First-principles data

DFT-PBEsol gives a sheet of NbSnSe4 (on the lattice of VSnSe4) (remark: doubtful) a density of states within about 0.2 eV of the Fermi level of 0.367 states/eV per atom.
DFT-PBE gives PtGe2 (platinum digermanide) (space group No. 58) a density of states within about 0.2 eV of the Fermi level of 0.373 states/eV per atom.
optB86b-vdW gives C3Pt2Si3Sn2 (space group No. 156) (+1.2% (11-20) biaxial strain) a density of states within about 0.2 eV of the Fermi level of 0.301 states/eV per atom.
DFT-r2SCAN predicts that a two-dimensional structure of Re2S3Se has a density of states within about 0.2 eV of the Fermi level of 0.245 states/eV per atom.
DFT (LDA) predicts that C2NiY (space group No. 38) (-3% biaxial strain in (001), no Poisson relaxation) has a density of states within about 0.2 eV of the Fermi level of 0.331 states/eV per atom, a mean Fermi velocity of 3.433 10⁵ m/s, an energy relative to the unstrained cell of 29.56 meV/atom and a mean in-plane stress, positive in tension of -14.32 GPa.
DFT-r2SCAN predicts that ZrVS4 (space group P-6m2) (-1% biaxial strain in the (0001) plane) has a density of states within about 0.2 eV of the Fermi level of 0.149 states/eV per atom, a spin polarisation near the Fermi level of 16.60 % and a largest spin moment on one atom of 0.998 μB.
DFT-PBEsol gives C2SiW (space group No. 156) a density of states within about 0.2 eV of the Fermi level of 0.388 states/eV per atom, a shear modulus (Hill average) of 79.44 GPa, a Young's modulus (Hill average) of 215.0 GPa, an elastic constant C11 of 400.0 GPa, an elastic constant C12 of 147.2 GPa and an elastic constant C13 of 147.8 GPa.
SCAN gives W4GaAlC2 (space group P-6m2) a density of states within about 0.2 eV of the Fermi level of 0.519 states/eV per atom.